First-principles data

PBEsol predicts that CuNCO (Cm) (+3.6% uniaxial strain along [010], other dimensions held) (remark: doubtful) has an orientationally averaged effective hole mass (harmonic average) of 2.663 m_0.

GAM predicts that Ta2GaC MAX phase has an electronic density of states near the Fermi level (within about 0.2 eV) of 0.344 states/eV per atom.